Simulation summary

formula, system, method, remark, ΔG(separated reactants → product complex) at 25 °C [kJ/mol]
the aqueous cleavage of the Si-N bond of Si(NHSiH3)(OH)2-NHSiH3 (a cluster model of silicon nitride) by HO2⁻ (keeping its O-O bond), "3 further explicit waters, etchant at 1 mol/L, associative path", PBE0-D3(BJ)/SMD//B3LYP-D4, this method missed its lab check, -24.2
F⁻-assisted Ge–Si bond oxidation by H₂O₂ in water for the GeH(SiH₃)(OH)-SiH₃ cluster model of SiGe, "3 extra waters included explicitly, relative to the preassociated etchant at 1 M, multistep oxidation path", PBE0-D3(BJ)/SMD//B3LYP-D4, this method missed its lab check, -409.0
the aqueous cleavage of the Si-O bond of Si(OH)2F-OSi(OH)3 (a cluster model of SiO2) by H3PO4, "4 further explicit waters, etchant at 1 mol/L, associative path", ωB97M-V/C-PCM//B3LYP-D4, this method missed its lab check, 43.6
aqueous-phase reaction of F⁻ with SiH(SiH₃)₂-SiH₃ (Si cluster model) that breaks the Si-Si bond, "microsolvated by 4 extra waters, 1 mol/L etchant, associative route", ωB97M-V/SMD//B3LYP-D4, this method missed its lab check, -23.2
reaction of the HF₂⁻ anion with AlF₂(H₂O)–NHAl(OH)₂(H₂O) (model compound for AlN) that cleaves the Al–N linkage in water, "3 additional explicit waters, etchant concentration 1 mol/L, via initial coordination of the entering group to the metal", PBE0-D3(BJ)/SMD//B3LYP-D4, "this method missed its lab check; includes the metal's uptake of water; the metal may hold too few waters; forms with a further bridge, which can be much lower, were left out", -91.9
reaction of HF with Zr(OH)F₂–OZr(OH)₃ (model compound for ZrO₂) that cleaves the Zr–O linkage in aqueous solution, "3 additional explicit waters, etchant concentration 1 mol/L, via initial coordination of the entering group to the metal", ωB97M-V/C-PCM//B3LYP-D4, "this method missed its lab check; includes the metal's uptake of water; the metal may hold too few waters; forms with a further bridge, which can be much lower, were left out", -151.4
neutral hydrolysis of the Si–O bond in the Al silicate model cluster Si(OH)₃-OAl(OH)₂(H₂O) in water, "in neat water with 3 additional explicit waters, associative route", ωB97M-V/SMD//B3LYP-D4, "this method missed its lab check; includes the metal's uptake of water; the metal may hold too few waters; forms with a further bridge, which can be much lower, were left out", 1.7
rupture of the Si–O bond of SiF₃-OSi(OH)₃ (a molecular model of SiO₂) by F⁻-assisted water attack in aqueous medium, "microsolvated by 3 extra waters, 1 mol/L etchant, associative route", ωB97M-V/SMD//B3LYP-D4, this method missed its lab check, -19.9
H₃O⁺-mediated Si–N bond hydrolysis in SiF₃–NHCH₃ (SiCN cluster model) in aqueous solution, "microsolvated by 3 extra waters, 1 mol/L etchant, associative route", r2SCAN-D4/SMD//B3LYP-D4, "this method missed its lab check; probably too high, as the hydronium must stay beside the bond", -78.2
"the aqueous cleavage of the Ga-O bond of Ga(OH)2(H2O)-OSn(OH)3 (a cluster model of an oxide of In, Ga, Zn or Sn, such as IGZO or ITO) by oxalic acid", "3 further explicit waters, etchant at 1 mol/L, a path on which the metal first binds the new group", PBE0-D3(BJ)/SMD//B3LYP-D4, "this method missed its lab check; includes the metal's uptake of water; the metal may hold too few waters; forms with a further bridge, which can be much lower, were left out", -105.7
aqueous Si–N bond cleavage in Si(NHSiH₃)F₂-NHSiH₃ (Si3N4 cluster model) by H2O with the assistance of NH₃, "microsolvated by 3 extra waters, 1 mol/L etchant, associative route", ωB97M-V/C-PCM//B3LYP-D4, this method missed its lab check, -39.4
Zr–O bond cleavage in Zr(OH)F₂-OZr(OH)₃ (a cluster model of ZrO₂) by HF together with H₃O⁺ in aqueous solution, "extra explicit H2O: 3, etchant: 1 mol/L, preassociated, pathway: metal binds incoming ligand first", r2SCAN-D4/SMD//B3LYP-D4, "this method missed its lab check; includes the metal's uptake of water; the metal may hold too few waters; forms with a further bridge, which can be much lower, were left out", -146.3
H₂PO₄⁻-mediated Si–N bond breaking in the Si(NHSiH₃)F₂-NHSiH₃ cluster model of silicon nitride in water, "microsolvated by 3 extra waters, 1 mol/L etchant, associative route", ωB97M-V/SMD//B3LYP-D4, this method missed its lab check, -37.2
"the aqueous cleavage of the Si-Si bond of Si(OH)F-Si on an edge of a ten-atom cage cut from silicon and capped with H, as on a (100) face (a cluster model of silicon) by water (helped by NH3)", "3 further explicit waters, etchant at 1 mol/L, associative path", ωB97M-V/SMD//B3LYP-D4, this method missed its lab check, -86.1
reaction of HF with Si(OH)₂F–OSiH₃ (model compound for SiO₂) that cleaves the Si–O linkage in aqueous solution, "microsolvated by 2 extra waters, 1 mol/L etchant, associative route", ωB97M-V/C-PCM//B3LYP-D4, this method missed its lab check, 16.1
the aqueous cleavage of the Hf-N bond of HfF3-NHHf(OH)3 (a cluster model of the oxidised surface of a nitride of Hf) by HF2⁻, "3 further explicit waters, etchant at 1 mol/L, a path on which the metal first binds the new group", r2SCAN-D4/SMD//B3LYP-D4, "this method missed its lab check; includes the metal's uptake of water; the metal may hold too few waters; forms with a further bridge, which can be much lower, were left out", -329.9
cleavage of the Si–H bond in the SiH(GeH₃)(OH)–H cluster model of SiGe by OH⁻ in aqueous solution, "microsolvated by 3 extra waters, 1 mol/L etchant, associative route", r2SCAN-D4/SMD//B3LYP-D4, this method missed its lab check, -93.0
Zr–O bond cleavage by F⁻ in the zirconium silicate cluster model Zr(OH)₃-OSi(OH)₃ in aqueous solution, "3 additional explicit waters, etchant concentration 1 mol/L, via initial coordination of the entering group to the metal", ωB97M-V/C-PCM//B3LYP-D4, "this method missed its lab check; includes the metal's uptake of water; the metal may hold too few waters; forms with a further bridge, which can be much lower, were left out", -73.8
the aqueous cleavage of the Si-O bond of Si(OSiH3)(OH)2-OSiH3 (a cluster model of SiO2) by H3PO4, "6 further explicit waters, etchant at 1 mol/L, associative path", ωB97M-V/SMD//B3LYP-D4, this method missed its lab check, 30.9
reaction of HF with the germanium silicate model compound GeF₃-OSi(OH)₃ to break the Ge–O bond under aqueous conditions, "microsolvated by 3 extra waters, 1 mol/L etchant, associative route", ωB97M-V/C-PCM//B3LYP-D4, this method missed its lab check, -36.7
the aqueous cleavage of the Si-N bond of Si(CH3)(NH2)2-NHSiH3 (a cluster model of SiCN) by H2PO4⁻, "3 further explicit waters, etchant at 1 mol/L, associative path", r2SCAN-D4/SMD//B3LYP-D4, this method missed its lab check, -67.1
"aqueous SiF₃-OSiH₃ + F⁻ reaction (Si–O cleavage, SiO₂ cluster model)", "microsolvated by 2 extra waters, 1 mol/L etchant, associative route", ωB97M-V/SMD//B3LYP-D4, this method missed its lab check, -36.8
B–N bond cleavage in B(NH₂)₂–NHB(NH₂)₂ (cluster model of BN) by aqueous HF, "microsolvated by 3 extra waters, 1 mol/L etchant, associative route", ωB97M-V/SMD//B3LYP-D4, this method missed its lab check, -45.9
wet chemical oxidation of the Si-Si bond in silicon (cluster model SiF₃-SiH₂F) by aqueous HO₂⁻, "3 extra explicit H2O, [etchant] = 1 M, multistep oxidation pathway", ωB97M-V/C-PCM//B3LYP-D4, this method missed its lab check, -663.3